DFT results

Calculations on TiMoRu6 [P4/mmm, no. 123] with DFT (PBEsol) yield an atomic volume of 14 Å^3/atom.

Calculations on Zr3C2 [P-3m1, no. 164] ((11-20) biaxial strain, ε = +1.5%) with vdW-DF2 yield a density of states within about 0.2 eV of the Fermi energy of 0.592 states/eV per atom, a strain energy per atom of 6.033 meV per atom and a mean biaxial stress (tension positive) of 3.855 GPa.

Calculations on BaAuO2 [C2/m, no. 12] with rVV10 yield an atomic volume of 19 Å^3/atom.

Calculations on In3GaSe4 [R3m, no. 160] (under biaxial strain of +3% in the (0001) plane, other dimensions fixed) with r2SCAN+D3(BJ) yield a mean nearest-neighbour distance of 2.630 Å, a min. Ga–1NN distance of 2.564 Å and a distance from Ga to its farthest first-shell neighbor of 2.629 Å.

Calculations on Ba2GeSe4 [Ama2, no. 40] with DFT (PBEsol) (remark: doubtful: two programs disagree under PBEsol) yield a hole conductivity effective mass (directional harmonic mean) of 0.602 m_0.

Calculations on IrRh [R-3m, no. 166] with TM yield a calculated band gap of 0.0 eV.

Calculations on InAlN2 [R-3m, no. 166] ((11-20) biaxial strain, ε = -0.8%) with DFT-LDA yield a strain energy per atom of 2.053 meV per atom and a mean biaxial stress (tension positive) of -4.064 GPa.

With WC, we obtain for SrCu2 [Fd-3m, no. 227] a density of states within about 0.2 eV of the Fermi energy of 0.691 states/eV per atom.

Calculations on Ge2SiN4 [Imma, no. 74] with HSE06 hybrid DFT yield a calculated lowest direct bandgap of 3.718 eV.

With r2SCAN+SOC, we obtain for Hf4PbGe [I422] a calculated band gap of 0.0 eV.

With HSEsol, we obtain for MgTiAgIn [P4mm, no. 99] a density of states within about 0.2 eV of the Fermi energy of 0.444 states/eV per atom and an avg. Fermi velocity vF of 5.793 10⁵ m/s.

With HSE06 hybrid DFT, we obtain for MgCdTe2 [Cm, no. 8] an atomic volume of 35 Å^3/atom.

Calculations on BiTeS [C2/m, no. 12] (uniaxial strain ∥ [010]: +3.6%) with PET-OMAD-S (machine-learned potential) (remark: without LO-TO splitting) yield a top zone-centre optical mode of 207 cm-1.

Calculations on Li4Pd4Ge [I4/mmm] with r2SCAN meta-GGA yield a formation energy of -0.5 eV per atom.

With optB88-vdW, we obtain for L10 MnPd [P4/mmm] (remark: not the ground state; doubtful) an avg. Fermi velocity vF of 4.821 10⁵ m/s.

With SevenNet-0 (machine-learned potential), we obtain for MnP-type PtGe [Pnma] (+0.75% biaxial strain in the (100) plane) (remark: without LO-TO splitting) a top zone-centre optical mode of 194 cm-1.

With DFT (PBEsol), we obtain for MgSe [R3m, no. 160] an ε(0) of 7.

Calculations on L12 Pt3Sn [Pm-3m, no. 221] ((001) biaxial strain, ε = +2%) with HSE06 hybrid DFT yield a calculated band gap of 0.0 eV.

With vdW-DF-cx, we obtain for Zr6GaZn [P-6m2] an atomic volume of 20 Å^3/atom.

Calculations on MgLa2SiO6 [R-3, no. 148] with DD-r2SCANH yield a calculated lowest direct bandgap of 6.562 eV.

With r2SCAN50, we obtain for Cs2YbCl4 [I4/mmm, no. 139] (under biaxial strain of +1.5% in the (001) plane, other dimensions fixed) a calculated band gap of 6.9 eV.

With EAM (force field), we obtain for NiAgCu2 [I-4m2, no. 119] a bulk modulus of 112 GPa.

With DFT (PBEsol), we obtain for AgIn3P2Te2 [P-4m2] an elastic tensor component C44 of 24.93 GPa, a Poisson's ratio from the Hill-averaged bulk and shear moduli of 0.337, an isotropic aggregate VP of 3.829 km/s, an aggregate shear-wave velocity VS of 1.897 km/s and a Debye temperature ΘD from the average sound velocity of 206.3 K.

Calculations on Ir2PdGa3 [P4/mmm] (+3% shear strain between [100] and [001]) with r2SCAN meta-GGA (remark: without LO-TO splitting) yield a top zone-centre optical mode of 248 cm-1.